Simulation summary

According to r2SCAN, monoclinic Cs3 F6 K2 Rb1 (space group No. 12) has a Rb-site Vzz of 4.29 ×10²¹ V/m², an asymmetry parameter of the electric field gradient at Rb of 0.06, an absolute value of eQV_zz/h at the rubidium nucleus of 13.9 MHz, a highest Rb NQR frequency of 6.94 MHz, a K-site Vzz of 1.18 ×10²¹ V/m² and an asymmetry parameter of the electric field gradient at K of 0.05.

According to r2SCAN+rVV10, hexagonal H2 I3 Sc1 (space group No. 194) has a mean atomic volume of 33.2 Å³ per atom.

According to r2SCAN+rVV10, Cs2Np2S5 (space group Cmce) has a mean atomic volume of 27.4 Å³ per atom.

According to r2SCAN, triclinic Pd2 Pt4 Sb1 (space group No. 1) has an average Pd Bader charge of 0.00 e, an average Pt Bader charge of -0.25 e and an average Sb Bader charge of 0.99 e.